DFT results

HSE06 gives HgMnF₆ (space group C2/m) a magnetization M of 0.4 μ_B/atom.
rMGGAC gives MoMnGaC (space group P3̄m1) a magnetization M of 0.6 μ_B/atom.
HSE06 gives MoPt₃ (space group Pm3̄m) (+1.5% biaxial strain in the (001) plane, other dimensions held) a magnetization M of 0.6 μ_B/atom.
rev-vdW-DF2 predicts that VSnS₂Se₂ (space group Pm) (+4.5% biaxial strain in the (100) plane) has a magnetization M of 0.1 μ_B/atom.
r2SCAN predicts that RbReF₆ (space group R3̄m) has a magnetization M of 0.3 μ_B/atom.
mBEEF predicts that MnIrO₄ (space group P2/m) (+2% biaxial strain in the (100) plane, other dimensions held) (remark: doubtful) has a magnetization M of 0.3 μ_B/atom.
r2SCAN gives Mn₃Fe₂Co₂ (space group Fmmm) a magnetization M of 2.9 μ_B/atom.
PBEsol gives NiCu (space group Pm3̄m) a magnetization M of 0.1 μ_B/atom.
rev-vdW-DF2 predicts that OsAs6O12 (space group R-3) has a magnetization M of 0.1 μ_B/atom.
LDA gives Ru₇Ir (space group P4/mmm) a magnetization M of 0.3 μ_B/atom.
HSE06 predicts that Fe₃PtNi₄ (space group C2/m) (-4.5% biaxial strain in the (010) plane) has a magnetization M of 1.6 μ_B/atom.
r2SCAN gives TiMnO₃ (space group R3c) (-2.4% biaxial strain in the (0001) plane, other dimensions held) a magnetization M of 0.0 μ_B/atom.
r2SCAN predicts that Ni₇Pd₉ (space group I4/mmm) (remark: doubtful: a reported test of magnetic order or of stability may not show what is said of it) has a magnetization M of 0.0 μ_B/atom.
PBEsol predicts that IrCo₂Cu₂Al (space group Imm2) (at 3 GPa) has a magnetization M of 0.4 μ_B/atom.
HSE06 gives Sr₂UMnO₆ (space group Fm3̄m) a magnetization M of 0.3 μ_B/atom.
AM05 gives NaRuO₃ (space group P2₁/m) a magnetization M of 0.2 μ_B/atom.
PBEsol gives VZn₃ (space group P6₃/mmc) a magnetization M of 0.0 μ_B/atom.
PBEsol predicts that PbCoF₄ (space group C2/m) has a magnetization M of 0.5 μ_B/atom.
r2SCAN gives Ag₂ReF₆ (space group P3̄m1) a magnetization M of 0.3 μ_B/atom.
PBEsol+SOC gives Co₅Fe₃ (space group Cmmm) a magnetization M of 2.1 μ_B/atom.
r2SCAN predicts that C14 NbCo2 (space group P63/mmc) has a magnetization M of 1.3 μ_B/atom.
PBEsol+SOC gives C₁₆H₂₄I₄CuN₂ (space group C2) a magnetization M of 0.0 μ_B/atom.
LDA+SOC predicts that ZrCrAl₆ (space group P4/mmm) has a magnetization M of 0.2 μ_B/atom.
PBEsol+SOC gives RuNi₂Ga (space group P4/mmm) (remark: doubtful) a magnetization M of 0.1 μ_B/atom.
r2SCAN0 gives H₄MnAs₃NS₆ (space group R3) a magnetization M of 0.3 μ_B/atom.
AM05 predicts that Rh₄CoPtAl₆ (space group P4/mmm) has a magnetization M of 0.0 μ_B/atom.
HSE06 predicts that CsCl-type CoFe (+1.6% uniaxial strain along [001], other dimensions held) has a magnetization M of 2.5 μ_B/atom. Experimentally, unstrained CoFe (Pm-3m) has a saturation moment per atom of 2.4 μB (nearly complete atomic order).
HSE06 gives Ti₄CoCu₈Al₃ (space group P4/mmm) (at 4 GPa) (remark: doubtful: the cell isn't fully relaxed) a magnetization M of 0.4 μ_B/atom.
rev-vdW-DF2 predicts that MnSnS4 (space group P2/m) (spins alternating (100) planes) has a magnetization M of 0.0 μ_B/atom.
HSE03 predicts that MnFe₈Ni₃ (space group Pmmm) (at 10 GPa) has a magnetization M of 2.5 μ_B/atom.
PBE0 predicts that RbFeGaF₆ (space group P312) has a magnetization M of 0.4 μ_B/atom.
LDA+SOC predicts that MnCu₂Ga (space group Fm3̄m) (started as Fm-3m) has a magnetization M of 0.9 μ_B/atom.